Q: What does optB86b-vdW on r2SCAN geometries give for vacancy-mediated migration of osmium in ditantalum nitride (Ta2N) (space group P-31m, No. 162) (on the Ta sublattice, in a pair with one Ta vacancy) (remark: the same calculation in r2SCAN missed its lab check)?
A: The extrinsic diffusion activation energy (fixed vacancy concentration) is 2.74 eV.

Task: estimate the HSE06 on r2SCAN geometries result for an In atom (bonded to 6 O; 3.29 Å from the defect) at an O vacancy with one H 2.4 Å away (charge -1; as H on metal; the missing O was bonded to 3 In and 1 Ga; the metals nearest to the vacant site are Ga at 1.4 Å, In at 1.9 Å, In at 2.1 Å, In at 2.5 Å and Ga at 3.4 Å) in amorphous InGaZnO4 (a-InGaZnO4) (remark: such values missed their lab check, which had only other elements; a learned potential made the glass; it may ionize in a larger cell; metals trap two of the electrons, and in HSE06 such forms are almost never as stable as charge +1).
Answer: C_Q(¹¹⁵In) 247 MHz

Task: estimate the r2SCAN result for the 48 Ga atoms in amorphous Ga-Zn oxide (Ga:Zn = 2:1) (defect-free, quenched sample 4) (remark: such values missed their lab check; a learned potential made the glass).
Answer: average magnitude of the ⁷¹Ga quadrupole coupling constant C_Q over all Ga atoms 16.6 MHz, mean absolute ⁷¹Ga quadrupolar coupling constant C_Q over the 39 sites coordinated by 4 O atoms 17.5 MHz and mean absolute ⁷¹Ga quadrupolar coupling constant C_Q over the 9 sites coordinated by 5 O atoms 12.7 MHz

Q: What does harmonic transition-state theory on r2SCAN+rVV10//rev-vdW-DF2 give for the reaction NiCp2* → Ni(Cp)* + (Cp)* on Ni/Si-terminated NiSi(111) precovered with 3.9 I per nm² (1.54 nm² cell) (remark: the same calculation in rev-vdW-DF2 missed its lab check on clean surfaces' barriers; the layer rearranges into a higher form than its reference, and a lower one may exist; DFT didn't follow the whole path; may be too fast, as any rise to the separated fragments isn't counted)?
A: The decadic logarithm of the forward rate coefficient in s⁻¹ at 200 °C is -0.5, the decadic logarithm of the forward rate coefficient in s⁻¹ at 300 °C is 1.9 and the decadic logarithm of the forward rate coefficient in s⁻¹ at 400 °C is 3.5.

Task: estimate the r2SCAN result for an O atom (bonded to 4 In at 2.15 to 2.26 Å) in a-InGaO (In:Ga = 3:1) (sample 5, generated by quenching, no defect introduced) (remark: such values missed their lab check; a learned potential made the glass).
Answer: oxygen-17 quadrupolar coupling C_Q 1.82 MHz and quadrupolar asymmetry 0.89

Task: estimate the r2SCAN result for a Zn atom (bonded to 5 O; 3.75 Å from the defect) at an O vacancy with one H 4.1 Å away (charge -1; as H on metal; the missing O was bonded to 1 In and 3 Zn; the metals nearest to the vacant site are In at 1.4 Å, Zn at 1.8 Å, Zn at 2.1 Å, Zn at 2.7 Å and Zn at 3.3 Å) in amorphous In-Zn oxide (In:Zn = 1:3) (remark: such values missed their lab check; a learned potential made the glass; it may ionize in a larger cell; metals trap two of the electrons, and in HSE06 such forms are almost never as stable as charge +1).
Answer: ⁶⁷Zn C_Q -12.2 MHz and quadrupolar asymmetry 0.64

Q: What does RPBE//r2SCAN+rVV10 give for the ligand transfer Cl* + Sn(acac)2 → acac* + SnCl(acac), which hands acac to a top Cu atom (originally bonded to 4 Cl) on CuCl2 surface with (001) orientation (periodic surface cell, 1.67 nm² in area) (remark: r2SCAN+rVV10 missed its lab check on barriers; a lower magnetic state may exist; a lower path may exist; a spin crossing wasn't calculated; its electronic state is in doubt; no saddle was found; the gas is oxidised by the surface as it binds; the product has a lower form)?
A: The activation barrier relative to the adsorbed state is 2.02 eV.

Q: What does PBEsol on r2SCAN+rVV10 geometries give for a shorted capacitor of tetragonal (P4mm) KNbO3 (001) between SrO-ended SrNbO3(001) electrodes (17 cation planes thick, ending in NbO2, cubic perovskite SrNbO3 strained to fit the film, started as one domain, polarity named as it started) (remark: not checked against measurements; the film split into two opposed domains, so its polarization and field are only means; sensitive to the k-mesh; carriers spilled into the film in r2SCAN+rVV10, so barriers and fields reflect a pinned band edge, not the interface; rough, as the potential in the film isn't linear)?
A: The E_⊥ in the film (normal to the film plane, negative if opposing P) is 0.3 MV/cm.

Task: estimate the PBEsol result for Cr at the Cu(111)/TiN(111) coincidence interface with Ti-terminated TiN (one solute atom per 0.66 nm², with TiN strained -2.4% and -2.4% to fit a 4:3 surface-cell match at 30° rotation) (remark: the same calculation in r2SCAN missed its lab check; an idealized interface, with no sites tried inside the TiN; the conductor would break within itself first).
Answer: Δ(2γ_int) per solute atom in the Rice-Wang model, solute on the TiN fracture surface (negative = embrittling) 0.48 eV

Q: What does ωB97M-V/SMD//B3LYP-D4 give for the third intermediate in the aqueous cleavage of the Si-As bond of SiH2(OH)-AsH2 (a cluster model of arsenic-doped silicon) by HF with H3O⁺ (3 further explicit waters, etchant at 1 mol/L, its parts already together, associative path; at this point: adduct)?
A: The WBI of the Si–As bond to the leaving group is 0.68, the charge of the central Si in Knizia's intrinsic atomic orbital scheme is 1.17 e, the IAO atomic charge on the departing As atom is 0.40 e and the bond order (Wiberg) of the new Si–F linkage is 0.45.

Q: What does r2SCAN+rVV10 give for the band of the rock of CH3 bonded to N (the highest in wavenumber of 4 such; one mode per cell) at the reacting site before the step NMe2* + H* → HNMe2 (earlier: HNMe2 dissociates at a bond to H) on bare Mo(110) (1.1 nm² cell) (remark: not checked against measurements)?
A: The infrared intensity I_⊥ (per cell, field perpendicular to the surface plane) is 6.1 km/mol.

Q: What does LAK on r2SCAN geometries give for an O atom (bonded to 1 In, 1 Ga and 1 Zn; 2.42 Å from the defect) at interstitial H (charge +1; as a hydroxyl; nearest metals Ga at 2.3 Å, In at 2.8 Å, Ga at 3.0 Å, Zn at 3.1 Å and Ga at 3.2 Å) in amorphous In-Ga-Zn-O (In:Ga:Zn = 1:4:1) (remark: such values missed their lab check; a learned potential made the glass; includes a lasting rearrangement of the glass)?
A: The oxygen-17 quadrupolar coupling C_Q is 3.13 MHz.

Task: estimate the HISS result for N on O's site next to Ta on Hf's site in monoclinic HfO2 (space group P21/c) (on the O site with 3 Hf neighbours at a mean 2.08 Å, net spin 1 μB at charge +3 and 0 μB at charge +2, in a metastable form at charge +3) (remark: one charge is never the lowest (negative U); the pair isn't bound at some charges; this method missed its lab check).
Answer: charge-state transition level (3+/2+) referenced to the VBM 1.85 eV and charge-state transition level (3+/2+) under the CBM 4.72 eV

Task: estimate the r2SCAN ΔSCF on r2SCAN+rVV10 geometries result for an O atom (bonded to H and C) of intact adsorbed acetic acid on bare In0.5Ga0.5As(110) (coverage 0.69 per nm²) (remark: not checked against measurements; the alloy is an ordered stand-in; less sure, as electrons probably drifted into a level that the hole pulls down).
Answer: BE(O 1s) − BE(O 1s of O bonded to H and C in gaseous AcOH) -1.37 eV and final-state contribution to the O 1s core-level shift vs. gas-phase AcOH O bonded to H and C -2.45 eV

Task: estimate the r2SCAN result for Mo substituting for Al at the coincidence interface of RuAl(110) with Ta-terminated WC-type TaN(0001) (substituting for Al 3.4 Å from the interface plane, one solute atom per 1.51 nm², matched at 6:10 surface cells, rotated by 24.7°, TaN strained by 1.6% and -0.5%) (remark: not checked against measurements; an idealized interface, with no sites tried inside the TaN).
Answer: impurity segregation energy with respect to a substitutional lattice site in bulk RuAl (negative if bound) 0.38 eV

Task: estimate the G0W0@ωB97X-D3(BJ)//ωB97X-D3(BJ) result for gaseous MoCl4(PMe3) (name: tetrachloro(trimethylphosphine)molybdenum) (remark: not checked against measurements).
Answer: binding energy of occupied level 7, counted from the highest, with levels of like energy grouped 12.4 eV, binding energy of occupied level 8, counted from the highest, with levels of like energy grouped 12.7 eV, binding energy of occupied level 9, counted from the highest, with levels of like energy grouped 12.8 eV, binding energy of occupied level 10, counted from the highest, with levels of like energy grouped 13.1 eV, binding energy of occupied level 11, counted from the highest, with levels of like energy grouped 13.4 eV and binding energy of occupied level 12, counted from the highest, with levels of like energy grouped 13.5 eV

Task: estimate the HSE06 result for H interstitial in amorphous In-Mg-O (In:Mg = 5:1) (realization no. 2 of the 145-atom cell, electron chemical potential at the CBM, atomic reference ½H2) (remark: a learned potential made the glass; the activation energy is too high, to judge by measurements on In-Ga-Zn oxides).
Answer: combined formation (lowest) and long-range migration energy, E_f + E_b, in the +1 charge state -0.04 eV

Q: What does DD-PBE0 on HSE06 geometries give for arsenic incorporated on the silicon sublattice adjacent to vanadium incorporated on the silicon sublattice in 4H-silicon carbide (S = 1 defect in 4H, Q = 0, occupying Si_h and Si_k, ~Cs symmetry)?
A: The summed spin population Σρ(As) is 0.01 electrons, the summed spin population Σρ(C) is 0.04 electrons, the summed spin population Σρ(Si) is 0.12 electrons and the summed spin population Σρ(V) is 1.82 electrons.

Q: What does ωB97M-V//r2SCAN+rVV10 give for the ligand transfer F* + Al(C2H5)3 → C2H5* + AlF(C2H5)2, which hands C2H5 to a top Al atom (originally bonded to 5 F) on α-AlF3(01-12) (CN = 5 site) (periodic surface cell, 1.92 nm² in area) (remark: r2SCAN+rVV10 missed its lab check on barriers; a higher saddle may lie on the way; a lower path may exist)?
A: The activation barrier relative to the adsorbed state is 0.80 eV, the apparent activation barrier relative to the separated reactants is -1.42 eV and the activation energy of the reverse reaction, measured from an intermediate is 0.15 eV.

Q: What does TASK give for interstitial O atom in the vicinity of the a-ZrO2/a-Al2O3 interface (5.3 Å deep in the amorphous ZrO2 measured from interface #1, number of Zr bonds 3 for charge +2 e and 3 for charge -2 e) (remark: one site in one model; a metastable level in HSE06; the glass itself may hold the carrier; the defect moves or rebonds away from this site; not converged with the cell's size; its depth differs with its charge; the same calculation in HSE06 missed its lab check)?
A: The (+2/+1) charge transition level above the VBM of amorphous ZrO2 is 0.31 eV.

Task: estimate the RPBE result for a single Pt adatom at a close-packed step of Ir(100).
Answer: energy change on moving from the terrace to the foot of the step -0.161 eV

Task: estimate the HSE06 result for chlorine incorporated on the oxygen sublattice adjacent to tantalum incorporated on the zirconium sublattice in baddeleyite (zirconium dioxide) (charge 0, spin 1, on the O site with 3 Zr at a mean 2.09 Å, about C1 symmetry, nucleus: O with 3 Zr at 2.14 to 2.29 Å and 1 Ta at 2.22 Å, 2.22 Å from the atom with the most spin).
Answer: ¹⁷O Fermi contact term 1.07 MHz, axial component of the ¹⁷O hyperfine tensor, (A∥ − A_iso)/2 1.93 MHz, ¹⁷O quadrupole coupling constant -1.80 MHz, η_EFG 0.16, Voronoi atomic spin population ρ 0.065 electrons and N_p↑ − N_p↓ in the atom's PAW sphere 0.011 electrons

Q: What does DD-PBE0 on HSE06 geometries give for vanadium incorporated on the aluminum sublattice in wurtzite aluminum nitride (charge 0, spin 1, about C3v symmetry, nucleus: N with 3 Al at 1.87 to 1.89 Å and 1 V at 1.97 Å, 1.97 Å from the atom with the most spin, mean of 3 alike)?
A: The isotropic part of the nitrogen-14 hyperfine tensor is -2.90 MHz, the axial part b of the ¹⁴N hyperfine interaction (A∥ = a_iso + 2b) is -0.41 MHz, the e²Qq/h (¹⁴N) is -0.21 MHz and the Voronoi atomic spin population ρ is 0.019 electrons.

Task: estimate the rev-vdW-DF2 result for adsorbed SiH3SiHSiH3 on the Ni-terminated δ-phase Ni2Si(100) slab (lattice parameters b < a < c) with a preadsorbed CO coverage of 5.7 nm⁻² (slab area 1.05 × 10⁻¹⁴ cm² per cell) (remark: the layer rearranges into a higher form than its reference, and a lower one may exist; an adsorbate has partly split).
Answer: nearest surface Ni distance from adsorbate Si 2.22 Å, nearest surface Ni distance from adsorbate H 1.68 Å, shortest Si(adsorbate)–Si(surface) bond length 2.91 Å, longest Si–H bond in the adsorbed species 1.59 Å and longest Si-Si bond length in the adsorbate 2.73 Å

Q: What does HSE06 give for C on N's site beside a vacancy of N in free-standing monolayer h-BN (remark: such values missed their lab check)?
A: The charge-state transition level (+/0) referenced to the VBM is 0.57 eV, the (+1/0) transition level referenced to vacuum is -6.00 eV, the acceptor ionization energy (0/-) is 4.82 eV and the (0/-1) transition level referenced to vacuum is -1.75 eV.

Q: What does r2SCAN give for beryllium incorporated on the gallium sublattice adjacent to beryllium incorporated on the gallium sublattice in wurtzite gallium nitride (space group P63mc, No. 186) (charge -1, Cs symmetry, local vibrational mode: the 8th highest of 9, in a phonon gap)?
A: The mode kinetic energy fraction on N at 1.72 Å from the defect's Be is 0.31, the E_kin(atom)/E_kin(mode) for the defect Be closer to its nearest N is 0.23, the mode kinetic energy fraction on N at 1.71 Å from the defect's Be is 0.15, the mode kinetic energy fraction on N at 1.70 Å from the defect's Be is 0.09 and the inclination to the crystallographic c axis of the motion of whichever defect Be is nearer to its closest N is 82 °.

Q: What does rev-vdW-DF2 give for an ordered monolayer of the carboxylic acid C11H5F17O2 (R-COOH → RCOO* + H*, R = 1H,1H,2H,2H-perfluorodecyl, H* on a surface anion) on adsorbate-free rutile-type GeO2(110) (coverage 3.74 molecules nm⁻², 2 per surface cell) (remark: not checked against measurements; sensitive to the slab's thickness)?
A: The energy of reaction per attached molecule starting from the unfunctionalised substrate and the gas (negative if downhill) is -2.34 eV and the reaction energy per unit area relative to the uncoated surface and gas-phase molecules (negative = favorable) is -8.8 eV/nm².

Task: estimate the PBEsol result for a substitutional phosphorus atom adjacent to a substitutional tin atom in germanium-I (C3v-symmetric defect of charge +1, computed at the measured unit-cell dimensions).
Answer: mean P–Ge distance over 3 neighbors of the defect P atom in a 64-site cell with one k-point 2.405 Å

Task: estimate the PBEsol result for Pca2₁ Hf0.25Zr0.75O2 with 6.25% Sc on cation sites, compensated by vacancies on 1.56% of O sites (stress-free, one Zr23Hf7Sc2O63 SQS, most favourable unconstrained ferroelectric reversal path identified in a cell of 32 f.u.) (remark: not checked against measurements; its saddle is one of uniform reversal).
Answer: polarization reversal barrier 31.8 meV per formula unit

Task: estimate the HSE06 on r2SCAN geometries result for an O atom (bonded to 3 In and 1 Zn; 2.88 Å from the defect) at interstitial H (charge -1; as a hydroxyl; nearest metals In at 2.4 Å, Zn at 2.5 Å, In at 2.7 Å, In at 2.9 Å and In at 2.9 Å) in a-InZnO (In:Zn = 5:1) (remark: such values missed their lab check; a learned potential made the glass; it may ionize in a larger cell; metals trap two of the electrons, and in HSE06 such forms are almost never as stable as charge +1).
Answer: oxygen-17 quadrupolar coupling C_Q -3.04 MHz

Task: estimate the RPBE result for ruthenium monosilicide (RuSi) (space group Pm-3m, No. 221) (under negative hydrostatic pressure) (remark: past the first instability in r2SCAN).
Answer: hydrostatic tensile stress at a mean linear strain of 6% 28.0 GPa, hydrostatic tensile stress at a mean linear strain of 8% 32.2 GPa, hydrostatic tensile stress at a mean linear strain of 10% 34.7 GPa, hydrostatic tensile stress at a mean linear strain of 12% 36.0 GPa, hydrostatic tensile stress at a mean linear strain of 14% 36.4 GPa and hydrostatic tensile stress at a mean linear strain of 16% 36.1 GPa

Task: estimate the HSE06-D3(BJ)//r2SCAN+rVV10 result for the reaction O-SnBr3* + H2O → O-SnBr2(OH)* + HBr (co-reactant's ligand exchange; following O-H* + SnBr4 → O-SnBr3* + HBr; the grafted Sn is bonded to one O of the surface) on α-cristobalite SiO2(101) with 4.9 single silanols per nm² (1.63 nm² cell) (remark: not checked against measurements).
Answer: initial-state adsorption energy ΔE_ads (negative if energetically favourable) -0.89 eV, reaction energy with reactants and products at infinite separation 0.65 eV, energy of the adsorbed products relative to the separated reactants, prior to desorption 0.15 eV and gaseous product desorption energy 0.50 eV